tetragonal YVNO (P4/mmm) was studied in GGA-PBEsol (remark: doubtful: the gap is so narrow that the bands may be inverted), where its hole mass (harmonic mean over directions) equals 2.681 m_e.

orthorhombic MgZn₅S₆ (C222) (in the MgCd₅S₆ lattice) was studied in PBEsol+D3, where its hole mass (harmonic mean over directions) equals 0.352 m_e.